Rh2O3(II)-type In₂O₃ ((001) biaxial strain, ε∥ = +4.5%, ε⊥ = 0) was studied in DFT-PBEsol, where its elastic strain energy equals 55.35 meV per atom and its average in-plane stress (σxx + σyy)/2 (tensile > 0) equals 14.35 GPa.